DFT results

crystal	system	theory	remark	result
amorphous SiO2 terminated with 2.1 OSiMe3 and 2.1 OH per nm²	C atom (in C5H8O2; bonded to 2 C and O) of reacted acetylacetone (enol) (turned into C6H11O2 (with CH3 from the slab, on Si)), adsorbed at a surface density of 0.69 × 10¹⁴ per cm²	r2SCAN+rVV10	one small patch, and a learned potential made the glass; the surface is metastable, as it has a lower form; other products may be lower	length of the shortest carbon–carbon bond 1.34 Å; longest C-C bond distance 1.49 Å; bonded C–O distance 1.36 Å; height relative to the topmost heavy atom of the surface before adsorption 2.0 Å
bare Si(111) reconstructed 2×2 with adatoms and rest atoms	C atom (bonded to 2 C and O) of intact adsorbed acetylacetone (enol), adsorbed at a surface density of 0.65 × 10¹⁴ per cm²	r2SCAN+rVV10	the real surface's full reconstruction is left out; at best metastable, as a reacted form is lower	length of the shortest carbon–carbon bond 1.34 Å; longest C-C bond distance 1.49 Å; bonded C–O distance 1.39 Å; height relative to the topmost heavy atom of the surface before adsorption 1.8 Å
hydroxylated α-Al2O3(0001) termination with 15.3 μ-OH/nm²	C atom (in a molecule with no bond to the surface; bonded to 3 C and Ru; one of 3 alike) of intact adsorbed (2,4-dimethylpentadienyl)(ethylcyclopentadienyl)ruthenium, adsorbed at a surface density of 0.73 × 10¹⁴ per cm²	r2SCAN+rVV10	-	length of the shortest carbon–carbon bond 1.42 Å; longest C-C bond distance 1.50 Å; bonded C–Ru distance 2.16 Å; height relative to the topmost heavy atom of the surface before adsorption 4.2 Å
bare, unpassivated (001) surface of the monoclinic polymorph of HfO2	C atom (bonded to 2 C and F) of intact adsorbed hexafluorobutadiene, adsorbed at a surface density of 0.95 × 10¹⁴ per cm²	r2SCAN+rVV10	the surface is metastable, as it has a lower form; at best metastable, as a reacted form is lower; a bond of the surface opens	length of the shortest carbon–carbon bond 1.33 Å; longest C-C bond distance 1.45 Å; bonded C–F distance 1.43 Å; height relative to the topmost heavy atom of the surface before adsorption 1.8 Å
clean (111) surface of iridium	C atom (in C11H10Co2O5; bonded to 2 C and 2 Co) of the adsorbed product of the step CCTBA → CO* + C11H10Co2O5* (CCTBA dissociates at its Co-C bond), adsorbed at a surface density of 0.98 × 10¹⁴ per cm²	r2SCAN+rVV10	the product may have lower forms	length of the shortest carbon–carbon bond 1.33 Å; longest C-C bond distance 1.51 Å; bonded C–Co distance 1.99 Å; height relative to the topmost heavy atom of the surface before adsorption 3.9 Å